DFT results

- first transition state in the aqueous cleavage of the Ti-N bond of TiF3-NH2 (a cluster model of the oxidised surface of a nitride of Ti) by HF with H3O⁺, 3 further explicit waters, etchant at 1 mol/L, its parts already together, a path on which the metal first binds the new group; at this point: Ti-F forms and H transfer: ωB97M-V/SMD//B3LYP-D4 Ti-N Wiberg bond order (bond to the leaving group) 0.48, Ti-F Wiberg bond order (forming bond) 0.13
- third transition state in the aqueous cleavage of the Ti-N bond of Ti(OH)3-NHTi(OH)3 (a cluster model of the oxidised surface of a nitride of Ti) by two HF, 3 further explicit waters, etchant at 1 mol/L, its parts already together, a path on which the metal first binds the new group; at this point: Ti-N breaks: ωB97M-V/SMD//B3LYP-D4 Ti-N Wiberg bond order (bond to the leaving group) 0.09, intrinsic atomic orbital charge on the central Ti 1.57 e, intrinsic atomic orbital charge on the leaving N -0.86 e